Calculated properties

Pt₅Al intermetallic (space group #189) was studied in rev-vdW-DF2, where its near-Fermi-level density of states (DOS, window half-width ≈ 0.2 eV) equals 0.956 states/eV per atom.
Substitutional molybdenum on the manganese site (Mo_Mn) in Hf₂MnB₂ (hafnium manganese boride) (space group #127) (site fraction 1/6) was studied in DFT-PBEsol, where its energy of substitution equals 0.37 eV.